formula, space group, functional, result
Na4CrH5, P4/nmm, DFT-r2SCAN, formation energy -0.1 eV/atom
LaMg3As3, R3m, DFT-r2SCAN, cell volume per atom 24 Å³/atom
barium zirconium selenide, Pnma, r2SCAN+rVV10, density 5.50 g/cm^3; formation energy ΔE_cp relative to the most competing phases 27 meV/atom; cohesive energy per atom 5.20 eV/atom
Tl2PbCdSe4, I-42m, DFT-HSE06, theoretical lowest direct bandgap 0.80 eV